Within HSE06 ΔSCF on r2SCAN geometries, an In atom (neighbours O at 2.02, 2.04, 2.12 and 2.13 Å; nearest metal Ga at 3.17 Å; 2.48 Å from the defect) at an O vacancy (charge +2; the missing O was bonded to 1 In, 2 Ga and 1 Zn; nearest metals Ga at 1.9 Å, Ga at 2.0 Å, Zn at 2.1 Å, In at 2.5 Å and Zn at 3.7 Å) in InGaZnO4 (amorphous, low density, 5.24 g/cm³) (remark: not checked against measurements; a learned potential made the glass; includes a lasting rearrangement of the glass; without the cell's charged background, about 0.2 eV higher per unit of positive charge) is found to have a core-level In 3d binding-energy shift (relative to its element's mean in the defect-free film) of 0.63 eV.
An In atom (bonded to 6 O at 2.13 to 2.22 Å; 6.2 Å into the bixbyite In2O3 from the interface) in a stack of amorphous-Al2O3/bixbyite-In2O3(001) stack was studied in HSE06 ΔSCF (remark: atoms' shifts narrowly missed their lab check; one small model of the interface), where its core-level In 3d binding-energy shift (relative to the mean line inside the bixbyite In2O3) equals 0.00 eV.
Within HSE06 ΔSCF on r2SCAN geometries, an In atom (neighbours O at 2.09, 2.13, 2.14, 2.16, 2.28 and 2.60 Å; nearest metal In at 3.23 Å) in amorphous In2O3 (melt-quench model no. 4, without defects) (remark: not checked against measurements; a learned potential made the glass) is found to have a core-level In 3d binding-energy shift (relative to its element's mean in the defect-free film) of 0.14 eV.
An In atom (neighbours O at 2.09, 2.17, 2.18, 2.21, 2.34 and 2.54 Å; nearest metal Zn at 3.07 Å; 3.59 Å from the defect) at an O vacancy (charge +2; the missing O was bonded to 2 In and 2 Zn; nearest metals In at 2.4 Å, Zn at 2.7 Å, In at 2.8 Å, Zn at 3.2 Å and In at 3.6 Å) in amorphous 2:1:2 indium-gallium-zinc oxide was studied in r2SCAN ΔSCF (remark: not checked against measurements; a learned potential made the glass; includes a lasting rearrangement of the glass; without the cell's charged background, about 0.2 eV higher per unit of positive charge), where its core-level In 3d binding-energy shift (relative to its element's mean in the defect-free film) equals 0.34 eV.